DFT results

Q: What does OFR2 give for Ga<sub>2</sub>Tl [I4/mmm, No. 139]?
A: The cell volume per atom is 22.0 Å³/atom.

Task: estimate the HSE06 result for Na2AgAuS2 [P-6m2].
Answer: cell volume per atom 20.9 Å³/atom

Task: estimate the r2SCAN result for FeGaY [P4/nmm, No. 129] (+2% biaxial strain in the (110) plane).
Answer: cell volume per atom 19.4 Å³/atom

Task: estimate the BEEF-vdW result for NiPt<sub>5</sub>Zn<sub>4</sub> [P4/mmm, No. 123].
Answer: cell volume per atom 14.7 Å³/atom